{"formula": "double perovskite Ba2ScNbO6", "case": "under 8 GPa pressure", "xc": "HSE06+BSE", "lowest direct exciton binding energy [eV]": 0.498, "BSE refractive index at 589 nm": 2.330}
{"formula": "rock-salt BaO", "sg": "Fm-3m", "case": "(001) biaxial strain, ε = -0.5%", "xc": "r²SCAN", "strain energy [meV per atom]": 0.631, "mean in-plane stress σ_∥ (positive = tensile) [GPa]": -0.750}
{"formula": "ScTi3", "sg": "Cmcm", "xc": "PET-OMat-S (machine-learned potential)", "remark": "without LO-TO splitting", "highest optical phonon frequency at Γ [1/cm]": 257}
{"formula": "Sr3Ca2Bi2O2", "sg": "P-4m2", "xc": "HSE12s", "volume [A^3/atom]": 27}